Calculated properties

With r2SCAN, we obtain for Pd2Al3O7 [C2/m] a cell volume per atom of 10.2 Å3/atom.